α-cristobalite SiO₂(101) with a single-silanol density of 4.9 nm⁻², band of the O-H stretch of weakly hydrogen-bonded OH bonded to Si (one mode per cell) at the reacting site before the step Zn-O-H* + Hf(NMe2)4 → Zn-O-Hf(NMe2)3* + HNMe2 (earlier: ZnMe2 binds at O-H and loses Me as CH4, then H2O replaces the grafted group's Me with OH, releasing CH4), 1.6 nm² cell by r2SCAN+rVV10 → average length of the bonds undergoing the stretching vibration 0.968 Å, Cartesian spring constant between the bonded atoms along the internuclear axis 47.3 eV/Å², dHB(H···O) 2.37 Å
β-Si₃N₄(0001) with 6.0 NH₂/nm² and 6.0 NH/nm², band of the Mo-N stretch of N bonded to two C and Mo (mixed with the skeletal bend at C bonded to three C and N; the lower in wavenumber of 2 such; one mode per cell) at the reacting site after the step N-H* + Mo(NtBu)2(NMe2)2 → N-Mo(NtBu)2(NMe2)* + HNMe2, 1.5 nm² cell by rev-vdW-DF2 (remark: the product may have lower forms) → average length of the bonds undergoing the stretching vibration 1.976 Å
Si(100)-(2×1), with one H on each dimer atom, band of the O-C stretch of CH3 bonded to O (mixed with the rock of CH3 bonded to O; one mode per cell) at the reacting site after the step Si-H* + Hf(MeCp)2Me(OMe) → Si-Hf(MeCp)2(OMe)* + CH4, 1.2 nm² cell by rev-vdW-DF2 (remark: the product may have lower forms) → average length of the bonds undergoing the stretching vibration 1.398 Å